When Al6SbP2As3 in P31m is calculated with SCAN (remark: doubtful: it includes the strain energy of another functional's geometry), the E_mix (ref. Al₂PAs and Al₂SbAs, both P3m1) is -4.116 meV/atom.